{"formula": "CaMg₅AlIn", "sg": "C2/c", "xc": "PET-MAD-S 1.6 (machine-learned potential)", "highest Γ-point phonon frequency of the simulation cell [1/cm]": 287.4}
{"formula": "Tl4Cr2F2ICl5", "sg": "C2/m", "xc": "SevenNet-l3i5 (machine-learned potential)", "highest Γ-point phonon frequency of the simulation cell [1/cm]": 535.1, "ΔE_mix vs. Immm Tl₂CrFCl₃ and Immm Tl₂CrFI₃ [meV atom⁻¹]": 24.88}
{"formula": "LuBiO₄", "sg": "I4₁/a", "xc": "DFT-PBEsol", "highest Γ-point phonon frequency of the simulation cell [1/cm]": 619.0}
{"formula": "SrPbBaBN₃", "sg": "I4/mmm", "xc": "PET-MAD-S 1.6 (machine-learned potential)", "highest Γ-point phonon frequency of the simulation cell [1/cm]": 1637}
{"formula": "Sr₄Ag₂Cu₂Bi₃As", "sg": "Imm2", "xc": "PET-OMat-S (machine-learned potential)", "highest Γ-point phonon frequency of the simulation cell [1/cm]": 163.7, "ΔE_mix vs. P-6m2 Sr₂AgCuAs₂ and P-6m2 Sr₂AgCuBi₂ [meV atom⁻¹]": 30.03}
{"formula": "Pd₅PtGe₈", "sg": "P2/m", "xc": "MACE-MPA-0 (machine-learned potential)", "highest Γ-point phonon frequency of the simulation cell [1/cm]": 217.0, "ΔE_mix vs. R-3m Pt₃Ge₄ and R-3m Pd₃Ge₄ [meV atom⁻¹]": -0.004}
{"formula": "MnFe₄Ge₃", "sg": "Im-3m", "xc": "DFT-r2SCAN", "remark": "doubtful", "highest Γ-point phonon frequency of the simulation cell [1/cm]": 262.7, "local orbital moment on the most magnetic species [μ_B]": 0.015, "ΔE_mix vs. Im-3m Mn₅Ge₃ and Im-3m Fe₅Ge₃ [meV atom⁻¹]": 16.41}
{"formula": "YBi₂Cu₃O₆", "sg": "C2/m", "xc": "SevenNet-0+D3(BJ) (machine-learned potential)", "highest Γ-point phonon frequency of the simulation cell [1/cm]": 676.3}
{"formula": "PbSn₃Te₃Se", "sg": "Amm2", "xc": "PET-OMAD-S (machine-learned potential)", "highest Γ-point phonon frequency of the simulation cell [1/cm]": 128.9}
{"formula": "Sr2Bi2Cu2S4TeSe", "sg": "Amm2", "xc": "PET-MAD-S 1.6 (machine-learned potential)", "highest Γ-point phonon frequency of the simulation cell [1/cm]": 258.3}
{"formula": "Ga₂Te₂S₃", "sg": "C2/m", "xc": "PET-OMAD-S+D3(BJ) (machine-learned potential)", "highest Γ-point phonon frequency of the simulation cell [1/cm]": 334.6}
{"formula": "Pb₂UCoO₆", "sg": "Fm-3m", "xc": "DFT-PBEsol", "highest Γ-point phonon frequency of the simulation cell [1/cm]": 685.4}
{"formula": "Pb₄Cd₃Te₂SSe₄", "sg": "Cm", "xc": "SevenNet-l3i5 (machine-learned potential)", "highest Γ-point phonon frequency of the simulation cell [1/cm]": 206.6}
{"formula": "Ni₂AsPO₈", "sg": "Imm2", "xc": "PET-OMat-S (machine-learned potential)", "highest Γ-point phonon frequency of the simulation cell [1/cm]": 826.9}
{"formula": "BaSr₈MgLa₂", "sg": "Imm2", "xc": "SevenNet-l3i5 (machine-learned potential)", "highest Γ-point phonon frequency of the simulation cell [1/cm]": 108.5, "ΔE_mix vs. Amm2 BaSr₄La and Amm2 Sr₄MgLa [meV atom⁻¹]": 5.108}
{"formula": "Lu6PS4", "sg": "Cmcm", "xc": "PET-OMAD-S (machine-learned potential)", "highest Γ-point phonon frequency of the simulation cell [1/cm]": 324.9}
{"formula": "ZnCdHg₂Te₄", "sg": "Cm", "xc": "PET-OMAD-S (machine-learned potential)", "highest Γ-point phonon frequency of the simulation cell [1/cm]": 176.2, "ΔE_mix vs. P3m1 CdHgTe₂ and P3m1 ZnHgTe₂ [meV atom⁻¹]": -0.966}
{"formula": "PbHg3Se4", "sg": "Pmn21", "xc": "SevenNet-0+D3(BJ) (machine-learned potential)", "highest Γ-point phonon frequency of the simulation cell [1/cm]": 165.0}
{"formula": "Mg₃SiTe", "sg": "Pm-3m", "xc": "PET-OMAD-S (machine-learned potential)", "highest Γ-point phonon frequency of the simulation cell [1/cm]": 468.7}
{"formula": "Ta₂NbVS₁₀", "sg": "Pm", "xc": "rVV10", "highest Γ-point phonon frequency of the simulation cell [1/cm]": 589.0, "ΔE_mix vs. Pm Nb₃VS₁₀ and Pm Ta₃VS₁₀ [meV atom⁻¹]": -0.884}
{"formula": "Au3Ag2BiIn2", "sg": "Fmmm", "xc": "PET-OMat-S (machine-learned potential)", "highest Γ-point phonon frequency of the simulation cell [1/cm]": 138.6}
{"formula": "AgInTeS", "sg": "I212121", "xc": "PET-MAD-S 1.6 (machine-learned potential)", "highest Γ-point phonon frequency of the simulation cell [1/cm]": 286.8, "ΔE_mix vs. I-42d AgInTe₂ and I-42d AgInS₂ [meV atom⁻¹]": 24.40}
{"formula": "Ba₃SrLa₂O₆", "sg": "C2", "xc": "MACE-MPA-0 (machine-learned potential)", "highest Γ-point phonon frequency of the simulation cell [1/cm]": 282.0, "ΔE_mix vs. Immm Ba₂LaO₃ and Immm Sr₂LaO₃ [meV atom⁻¹]": 1.892}
{"formula": "Zr₂TiSiO₈", "sg": "Pm", "xc": "rigid-ion Morse (force field)", "remark": "doubtful: it relaxed to a cell whose proportions differ from the given one's by over 8%", "highest Γ-point phonon frequency of the simulation cell [1/cm]": 955.7}